formula  symmetry  system  functional  result
SrMgAl2Ge2  P-3m1, trigonal  -  SCAN  mean density of states in a window of roughly ±0.2 eV centred on E_F 0.279 states/eV per atom
ZrTaZn4  F-43m, cubic  -  r2SCAN meta-GGA  mean density of states in a window of roughly ±0.2 eV centred on E_F 0.909 states/eV per atom
Ag2In2Se3S  Pm, monoclinic  ε = +2% along [010], all other strain components zero  r2SCAN meta-GGA  mean density of states in a window of roughly ±0.2 eV centred on E_F 0.040 states/eV per atom; total energy per atom referenced to zero strain 2.417 meV atom⁻¹; σ (uniaxial, tension positive) 1.405 GPa
Hf2Ge  I4/mcm  -3% biaxial strain in the (001) plane  rev-vdW-DF2  mean density of states in a window of roughly ±0.2 eV centred on E_F 0.512 states/eV per atom; total energy per atom referenced to zero strain 32.62 meV atom⁻¹; average in-plane stress (tensile positive) -8.636 GPa
Ti2MoAl  Fm-3m  -  GGA-PBEsol  mean density of states in a window of roughly ±0.2 eV centred on E_F 0.708 states/eV per atom; ⟨v_F⟩ 3.174 10⁵ m/s; directionally averaged bare plasma frequency 3.561 eV; direction-averaged ρλ 12.10 10⁻¹⁶ Ω m²
D022 TaAl3  I4/mmm  +1% biaxial strain in the (001) plane  GGA-PBEsol  mean density of states in a window of roughly ±0.2 eV centred on E_F 0.172 states/eV per atom; ⟨v_F⟩ 3.186 10⁵ m/s; total energy per atom referenced to zero strain 3.184 meV atom⁻¹; average in-plane stress (tensile positive) 3.214 GPa
AuRh3  P-6m2  on the lattice of IrRh3  HSE06 hybrid DFT  mean density of states in a window of roughly ±0.2 eV centred on E_F 1.185 states/eV per atom; ⟨v_F⟩ 3.970 10⁵ m/s
ZrTi3Si4  Cm  -  HSE06 hybrid DFT  mean density of states in a window of roughly ±0.2 eV centred on E_F 0.241 states/eV per atom
Ti2HfRh3  P4/mmm, tetragonal  lattice parameters set to Ti2NbRh3 values  DFT-LDA  mean density of states in a window of roughly ±0.2 eV centred on E_F 0.973 states/eV per atom
FeCu4S4  I-42m, tetragonal  -  rVV10+SOC  mean density of states in a window of roughly ±0.2 eV centred on E_F 0.357 states/eV per atom; maximum local spin moment 2.936 μB; largest single-atom μ_orb (magnitude) 0.017 μB
TaNi6In  P-6m2, hexagonal  -  SCAN+rVV10  mean density of states in a window of roughly ±0.2 eV centred on E_F 0.410 states/eV per atom
TiVC2  R-3m  -  WC  mean density of states in a window of roughly ±0.2 eV centred on E_F 0.416 states/eV per atom; ⟨v_F⟩ 4.106 10⁵ m/s
HfZr2Se3Te3  P3m1, trigonal  -  rVV10  mean density of states in a window of roughly ±0.2 eV centred on E_F 0.252 states/eV per atom; modulus of rigidity (Hill average) 19.70 GPa; Young's modulus (Voigt–Reuss–Hill average) 48.86 GPa; elastic tensor component C11 81.75 GPa; elastic tensor component C12 18.10 GPa; elastic tensor component C13 13.10 GPa
TiP-type ZrAs  -  +5.4% shear deformation between [11-20] and [0001]  r2SCAN meta-GGA  mean density of states in a window of roughly ±0.2 eV centred on E_F 0.325 states/eV per atom; total energy per atom referenced to zero strain 21.17 meV atom⁻¹; shear stress 6.105 GPa
PtZnAg2  P4mm, tetragonal  lattice parameters set to PtAuAg2 values  MS0  mean density of states in a window of roughly ±0.2 eV centred on E_F 0.284 states/eV per atom; ⟨v_F⟩ 10.54 10⁵ m/s
TaSi2  P4/nmm  on the lattice of TaGe2  WC  mean density of states in a window of roughly ±0.2 eV centred on E_F 0.445 states/eV per atom